{"compound": "amorphous In-Ga-Zn oxide (In:Ga:Zn = 10:1:1)", "system": "In atom (neighbours O at 2.10, 2.14, 2.14 and 2.21 Å; H at 1.80 Å; nearest metal In at 3.32 Å; 1.8 Å from the defect) at an O vacancy holding one H (charge -1; as H on metal; the missing O was bonded to 4 In; nearest metals In at 1.7 Å, In at 1.9 Å, In at 2.2 Å, In at 3.1 Å and In at 3.7 Å)", "method": "r²SCAN", "remark": "not checked against measurements; a learned potential made the glass; it may ionize in a larger cell; metals trap two of the electrons, and in HSE06 such forms are almost never as stable as charge +1; without the cell's charged background, about 0.2 eV higher per unit of positive charge; with the core hole its sign may differ", "initial-state In 1s binding-energy shift (relative to its element's mean in the defect-free film) [eV]": 0.33, "initial-state In 1s binding-energy shift (relative to the same atom without the defect) [eV]": -0.03}